[rVV10] (100) Si surface in C2/m, 12.0 Å film, hydrogen-capped (remark: doubtful: it includes the strain energy of another functional's geometry): γ (relative to bulk and molecular H2) = 0.151 J/m²
[DFT (PBEsol)] delafossite AgInO2 in R-3m, Bi substituting for Ag, 1 in 7: substitutional energy = 0.3 eV
[DFT (r2SCAN)] AgHg2AlS4 in I-42m, (100) surface, 11.5 Å film: surface energy = 0.4 J/m²
[DFT (r2SCAN)] (001) Pd2 Te1 surface in I4/mmm, 12.3 Å film: density of electronic states g(E) within roughly 0.2 eV on either side of the Fermi level = 0.539 states/eV per atom
[r2SCAN+D3(BJ)-ATM] (110) Ga1 O4 Ta1 surface in I41md, 11.6 Å film: valence band maximum below the vacuum level = 8.4 eV
[optPBE-vdW] (10-10) Au1 Cu1 O2 surface in P63/mmc, 10.3 Å film (remark: doubtful: it includes the strain energy of another functional's geometry): surface energy = 0.3 J/m²
[DFT (PBEsol)] CoAsTe in P213, (001) surface, 5.9 Å film: valence band maximum below the vacuum level = 4.7 eV
[hybrid DFT (HSE06)] Ca2 Mo1 O5 in C2, cadmium atom occupying a calcium lattice site (Cd(Ca)), 1 in 8: a-axis lattice constant = 10.55 angstrom, cell length b = 4.298 angstrom, c-axis length = 6.431 angstrom, ⟨d⟩ from the doped site to its 6 NNs = 2.391 angstrom, relative change in volume per atom = -0.524 %
[MS1] Ag6 Ca1 Ga4 in P-6m2: density of electronic states g(E) within roughly 0.4 eV on either side of the Fermi level = 0.346 states/eV per atom
[DFT (r2SCAN)] Mg5PdCu4 in P4/mmm: formation energy = -0.2 eV/atom
[DFT (r2SCAN)] (11-20) As1 N1 Ti2 surface in R3m, 9.4 Å film: work function = 4.2 eV
[DFT (r2SCAN)] BiTeS in C2/m, (010) surface, 8.5 Å film: computed bandgap = 0.0 eV
[MACE-MPA-0 (machine-learned potential)] Al2 Hf1 Mg1 O6 in R3: Voigt–Reuss–Hill shear modulus = 93.03 GPa, Young's modulus E in the Hill approximation = 235.6 GPa, C11 = 337.1 GPa, C12 = 139.7 GPa, C13 = 82.04 GPa, C33 = 259.1 GPa
[DFT (PBEsol)] Fe13 Ge3 in Pm-3m, chromium atom occupying an iron lattice site (Cr(Fe)) (site 4 of 4), 3.85% Cr (remark: doubtful): a-axis lattice constant = 5.629 angstrom, ⟨d⟩ from the doped site to its 8 NNs = 2.463 angstrom, relative change in volume per atom = 0.106 %
[DFT (PBEsol)] Nb8 Ni1 in I4/mmm: C33 = 268.6 GPa, C44 = 43.04 GPa, Poisson's ratio (Voigt–Reuss–Hill average) = 0.385, longitudinal acoustic velocity (polycrystalline average) = 5.323 km/s, v_t (polycrystal) = 2.301 km/s, Debye temperature from elastic wave velocities = 302.4 K
[hybrid DFT (HSE06)] Ca2 Cd1 O3 in P-3m1, chlorine atom occupying an oxygen lattice site (Cl(O)) (next to 3 Ca and 3 Cd), 1 in 12 (remark: doubtful): net μ_spin per cell = 0.500 μB, maximum atom-resolved spin moment = 0.061 μB
[DFT (PBEsol)] Cd1 Hg2 Se1 Te2 in I-4m2, aluminum atom occupying a cadmium lattice site (Al(Cd)), 1 in 5 (remark: doubtful): substitutional energy = 0.1 eV
[DFT (r2SCAN)] Ge3 Nb2 Si3 Ti1 in C2: density of electronic states g(E) within roughly 0.4 eV on either side of the Fermi level = 0.283 states/eV per atom, Voigt–Reuss–Hill shear modulus = 129.4 GPa, Young's modulus E in the Hill approximation = 305.0 GPa, ΔE_mix vs. C222 TiNb2Ge6 and C222 TiNb2Si6 = 23.69 meV/atom, Poisson's ratio (Voigt–Reuss–Hill average) = 0.179, longitudinal acoustic velocity (polycrystalline average) = 7.128 km/s
[DFT (r2SCAN)] Bi2 Cl2 Mg1 Mn1 S4 in C2/m, neutral bismuth-site vacancy (V(Bi)), 30-atom cell, from the pure elements (remark: not the ground state): defect formation energy = 2.8 eV
[rMS-RPBEl] L12 Ni3Sn in Pm-3m, Ag substituting for Ni, 1 in 24: density of electronic states g(E) within roughly 0.4 eV on either side of the Fermi level = 0.670 states/eV per atom
[DFT (r2SCAN)] (0001) F6 Mg1 Mn2 surface in R-3, 20.3 Å film (remark: doubtful: the cell's symmetry or starting geometry may have kept it from a lower structure): distance between the top and bottom atomic planes of the slab = 16.09 angstrom
[HSE12] RbLiSnCl6 in P312, (11-20) surface, 9.7 Å film (remark: doubtful: it includes the strain energy of another functional's geometry): surface energy = 0.2 J/m²
[AM05] (111) C1 Ga2 Ti6 surface in Fm-3m, 18.7 Å film: work function = 3.8 eV
[MACE-MPA-0 (machine-learned potential)] Ag3 B1 Ga2 O12 Zn6 in I222: bulk modulus K = 120 GPa
[DFT (r2SCAN)] C1 Ge13 in I-4m2, neutral germanium-site vacancy (V(Ge)) (site 2 of 7), 28-atom cell, C-rich: defect formation energy = 2.7 eV
[r2SCAN+rVV10] F6 K2 Pd1 in P-3m1, neutral potassium-site vacancy (V(K)), 27-atom cell, from the pure elements: defect formation energy = 7.1 eV
[WC] Ag1 Al2 Au3 in Amm2: computed bandgap = 0.0 eV
[BEEF-vdW] Mg4Hf3ZrCu3AgIn4 in R3m (remark: doubtful): density of electronic states g(E) within roughly 0.4 eV on either side of the Fermi level = 0.470 states/eV per atom
[SG4] Cu3 P1 in P63cm: density of electronic states g(E) within roughly 0.4 eV on either side of the Fermi level = 0.158 states/eV per atom
[hybrid DFT (HSE06)] Al4CO4 in Cmc21, S substituting for O (site 2 of 3), 12.5% S: computed largest energy gap near the Fermi level = 2.984 eV, computed HOMO-LUMO gap = 2.984 eV
[DFT (r2SCAN)] Pd6MgIn in Cmmm: bulk modulus K = 153 GPa
[DFT (r2SCAN)] ordered Ga0.6Al0.4As in Cm, tin atom occupying a gallium lattice site (Sn(Ga)) (site 2 of 2), 1 in 9: a-axis lattice constant = 6.990 angstrom, cell length b = 20.23 angstrom, c-axis length = 4.043 angstrom, ⟨d⟩ from the doped site to its 4 NNs = 2.659 angstrom, relative change in volume per atom = 2.659 %